First-principles data

Within DFT-r2SCAN, F7 K3 Mg2 in I4/mmm is found to have a static dielectric constant of 6.0.